DFT results

Formula  Space group  System  Theory  Computed energy gap between occupied and unoccupied states [eV]
HgZn₂SeTe₂  Cm  +4.5% biaxial strain in the (101̄0) plane, indexed on the ordered cell  r²SCAN+D4  0.196
Ge7Si  Amm2  neutral Si vacancy, 32-atom cell  rSCAN  0.000